Simulation summary

O vacancy with 2 neighboring O replaced by 2 N, near the a-HfO2/a-SiO2 interface, 1.2 Å from interface 1 on the amorphous HfO2 side; TASK (remark: one site in one model; a metastable level in HSE06; involves a charge at which two N have bonded as N2 or its anion; the defect moves or rebonds away from this site; includes a wider rearrangement of the stack; the same calculation in HSE06 missed its lab check); E(+3/+2) − EV, with EV of amorphous HfO2: 2.18 eV; E(+2/+1) − EV, with EV of amorphous HfO2: 2.30 eV